Simulation summary

crystal, symmetry, case, theory, remark, result
wurtzite GaN, P63mc, "B on Ga's site next to O on N's site, charge +1, Cs symmetry, local vibrational mode: the 2nd highest of 10", DFT-r2SCAN, -, "mode kinetic energy fraction on the defect B 0.67; modal KE fraction (N neighbour, 1.54 Å from defect B) 0.11; fractional contribution to the mode's kinetic energy from the larger contributor of 2 nitrogen atoms 1.53 Å from the defect's boron 0.08; proportion of the vibrational mode's kinetic energy carried by an N neighbour 1.53 Å away from the B of the defect (lesser share of 2 such neighbours) 0.08; angle of the mode eigenvector to the crystallographic c axis at the defect's boron atom 19 °"
indium phosphide (InP), -, "substitutional Mg impurity at the In site next to antisite P on the In sublattice, charge 0, C1 symmetry, local vibrational mode: the 4th highest of 12 found about its light atoms", DFT-r2SCAN, further local modes may be missing; may lie within the host's longitudinal optical band, mode kinetic energy fraction on the defect P 0.17; mode kinetic energy fraction on the defect Mg 0.17; mode KE fraction on one P (2.55 Å from defect Mg) 0.12; kinetic energy fraction of the mode localized on the larger contributor of the 2 P neighbors at 2.51 Å from the defect Mg 0.08; fraction of the mode's kinetic energy on one P atom 2.31 Å from the defect P atom 0.08; fraction of the mode's kinetic energy on a P atom 2.51 Å from the defect's Mg atom (smaller fraction of 2 such atoms) 0.06
4H-silicon carbide, -, "substitutional vanadium impurity at the Si site next to the H interstitial, 4H polytype, charge -1, nearly C3v symmetry, local vibrational mode: the highest of 3, mainly a stretch of V-H", DFT-r2SCAN, -, mode kinetic energy fraction on the defect H 0.98; angle of the mode eigenvector to the crystallographic c axis at the defect's hydrogen atom 2 °